Calculated properties

With HSE, we obtain for Pt_Ni substitutional defect at the interface between NiGe(212) and Ge(001) (1.55×10¹⁴ per cm²) (remark: a coarse k-mesh; an idealized interface; the same calculation in r2SCAN failed its lab check) an electron barrier change due to interface doping, Φ_Bn(doped) − Φ_Bn(clean) of -0.01 eV.
With r²SCAN, we obtain for Pt substituting for Co at the type-A CoSi2(111)/Si(111) interface (1.95×10¹⁴ per cm²) (remark: another sort of site lies lower; an idealized interface; this method failed its lab check) an electron barrier change due to interface doping, Φ_Bn(doped) − Φ_Bn(clean) of -0.01 eV.
With HSE, we obtain for Bi_Ge or Bi_Si substitutional defect at the NiSi0.5Ge0.5(010)/Si0.5Ge0.5(001) interface (1.62×10¹⁴ per cm²) (remark: an idealized interface; the same calculation in r2SCAN failed its lab check) an electron barrier change due to interface doping, Φ_Bn(doped) − Φ_Bn(clean) of -0.21 eV.
Calculations on (010)-oriented NiGe contact on (001)-oriented germanium, with boron substituted for germanium at the interface (0.78×10¹⁴ per cm²) with r²SCAN (remark: the Fermi level reaches a band edge; an idealized interface; this method failed its lab check) yield an electron barrier change due to interface doping, Φ_Bn(doped) − Φ_Bn(clean) of 0.01 eV.
Calculations on Pt-site Zr at the interface of PtSi(110) with Si0.5Ge0.5(111) (1.25×10¹⁴ per cm²) with r²SCAN (remark: another sort of site lies lower; the Fermi level reaches a band edge; an idealized interface; this method failed its lab check) yield an electron barrier change due to interface doping, Φ_Bn(doped) − Φ_Bn(clean) of -0.02 eV.
Calculations on interfacial W occupying the Ti site in the C54-TiSi2(311)/Si(111) contact (1.3×10¹⁴ per cm²) with HSE (remark: a nearly equal site gives another shift; an idealized interface; the same calculation in r2SCAN failed its lab check) yield an electron barrier change due to interface doping, Φ_Bn(doped) − Φ_Bn(clean) of -0.04 eV.
With r²SCAN, we obtain for P in place of Si at the interface of Ti3SiC2(0001) on 4H-SiC(0001) (0.76×10¹⁴ per cm²) (remark: carriers limit the shift; an idealized interface; this method failed its lab check on Si and Ge) an electron barrier change due to interface doping, Φ_Bn(doped) − Φ_Bn(clean) of -0.15 eV.
With HSE, we obtain for (212)-oriented NiSi contact on (001)-oriented silicon, with boron substituted for silicon at the interface (1.69×10¹⁴ per cm²) (remark: an idealized interface; the same calculation in r2SCAN failed its lab check) an electron barrier change due to interface doping, Φ_Bn(doped) − Φ_Bn(clean) of 0.20 eV.
With r²SCAN, we obtain for CoSi2(110) contact to Si(110) with aluminum substituted for silicon at the interface (0.8×10¹⁴ per cm²) (remark: an idealized interface; this method failed its lab check) an electron barrier change due to interface doping, Φ_Bn(doped) − Φ_Bn(clean) of 0.01 eV.
With r²SCAN, we obtain for Ge in place of Si at the interface of Ti5Si3(0001) on Si(111) (1.95×10¹⁴ per cm²) (remark: another sort of site lies lower; an idealized interface; this method failed its lab check) an electron barrier change due to interface doping, Φ_Bn(doped) − Φ_Bn(clean) of -0.02 eV.
Calculations on Si substituting for Ga at the Pd(001)/GaAs(001) interface (1.56×10¹⁴ per cm²) with HSE (remark: a coarse k-mesh; a lone dopant may differ; an idealized interface; the same calculation in r2SCAN failed its lab check on Si and Ge) yield an electron barrier change due to interface doping, Φ_Bn(doped) − Φ_Bn(clean) of -0.08 eV.
With r²SCAN, we obtain for interfacial Ni occupying the Ti site in the C54-TiSi2(010)/Si(001) contact (0.67×10¹⁴ per cm²) (remark: another sort of site lies lower; an idealized interface; this method failed its lab check) an electron barrier change due to interface doping, Φ_Bn(doped) − Φ_Bn(clean) of 0.04 eV.